r²SCAN run on In3Ga2 in C2/c finished: gallium 4p occupation number per atom = 2.1, barycentre of the filled part of the Ga 4p band referenced to the Fermi energy = -3.42 eV
r²SCAN run on cubic Ta4AlS8 in F-43m, #216 finished: aluminum 3p occupation number per atom = 1.6, tantalum 5d occupation number per atom = 3.9, sulfur 3p occupation number per atom = 4.5, barycentre of the filled part of the S 3p band referenced to the Fermi energy = -4.54 eV
r²SCAN+rVV10 run on trigonal Ba6N3H2I in P-3m1, #164 finished: barium 5p occupation number per atom = 6.0, occupied Ba 5p band center relative to the valence band maximum = -12.56 eV, nitrogen 2p occupation number per atom = 4.7, occupied N 2p band center relative to the valence band maximum = -0.50 eV, hydrogen 1s occupation number per atom = 1.6, occupied H 1s band center relative to the valence band maximum = -2.82 eV
r²SCAN+rVV10 run on triclinic C14H11FN2OS in P-1, #2 finished: carbon 2p occupation number per atom = 2.7, occupied C 2p band center relative to the valence band maximum = -5.04 eV, hydrogen 1s occupation number per atom = 0.6, occupied H 1s band center relative to the valence band maximum = -6.24 eV, oxygen 2p occupation number per atom = 4.6, occupied O 2p band center relative to the valence band maximum = -3.94 eV
r²SCAN run on monoclinic HfAg2F6 in C2/c, #15 finished: silver 4d occupation number per atom = 10, occupied Ag 4d band center relative to the valence band maximum = -0.69 eV, hafnium 5d occupation number per atom = 1.4, occupied Hf 5d band center relative to the valence band maximum = -5.42 eV, fluorine 2p occupation number per atom = 5.6, occupied F 2p band center relative to the valence band maximum = -4.09 eV
r²SCAN run on monoclinic ZrF4 in P21/c, #14 finished: zirconium 4d occupation number per atom = 1.4, occupied Zr 4d band center relative to the valence band maximum = -3.11 eV, fluorine 2p occupation number per atom = 5.5, occupied F 2p band center relative to the valence band maximum = -1.74 eV
r²SCAN run on hexagonal GaTi4CN2 in P63/mmc, #194 finished: titanium 3d occupation number per atom = 2.6, barycentre of the filled part of the Ti 3d band referenced to the Fermi energy = -3.10 eV, gallium 4s occupation number per atom = 1.2, barycentre of the filled part of the Ga 4s band referenced to the Fermi energy = -6.19 eV, gallium 4p occupation number per atom = 2.3, barycentre of the filled part of the Ga 4p band referenced to the Fermi energy = -2.81 eV
r²SCAN+U run on rhombohedral K6Na2MnW6O24·12H2O in R-3m, #166 finished: potassium 3p occupation number per atom = 6.0, occupied K 3p band center relative to the valence band maximum = -11.09 eV, manganese 3d occupation number per atom = 4.8, occupied Mn 3d band center relative to the valence band maximum = -3.36 eV, tungsten 5d occupation number per atom = 3.0, occupied W 5d band center relative to the valence band maximum = -3.96 eV
r²SCAN run on tetragonal BiZnPd14 in P4/mmm, #123 finished: palladium 4d occupation number per atom = 9.3, barycentre of the filled part of the Pd 4d band referenced to the Fermi energy = -2.48 eV, zinc 3d occupation number per atom = 10, barycentre of the filled part of the Zn 3d band referenced to the Fermi energy = -6.94 eV, bismuth 6s occupation number per atom = 1.6, barycentre of the filled part of the Bi 6s band referenced to the Fermi energy = -11.74 eV
r²SCAN run on monoclinic PbSe2O5 in P21/c, #14 finished: lead 6s occupation number per atom = 1.9, occupied Pb 6s band center relative to the valence band maximum = -5.29 eV, lead 6p occupation number per atom = 0.9, occupied Pb 6p band center relative to the valence band maximum = -3.28 eV, selenium 4p occupation number per atom = 2.1, occupied Se 4p band center relative to the valence band maximum = -4.93 eV
r²SCAN run on Pd6Au2In in C2/m finished: indium 5p occupation number per atom = 2.0, barycentre of the filled part of the In 5p band referenced to the Fermi energy = -3.92 eV
r²SCAN run on orthorhombic Al5Ir6Mg in Immm, #71 finished: iridium 5d occupation number per atom = 8.2, barycentre of the filled part of the Ir 5d band referenced to the Fermi energy = -3.54 eV, aluminum 3p occupation number per atom = 2.2, barycentre of the filled part of the Al 3p band referenced to the Fermi energy = -5.03 eV